Computed values

When Lu₂SnI₂ (P3̄m1) is calculated with DFT-PBEsol, the room-temperature resistivity is 88.1 μΩ-cm.
We ran DFT-r2SCAN on Li₃Pd₄Pb (I4/mmm) and found that its room-temperature resistivity is 8.8 μΩ-cm.
We ran DFT-PBEsol on LiRe2Rh3 (P-6m2) and found that its room-temperature resistivity is 16.4 μΩ-cm.
When SrPtP (P-6m2) is calculated with DFT-PBEsol, the room-temperature resistivity is 27.9 μΩ-cm.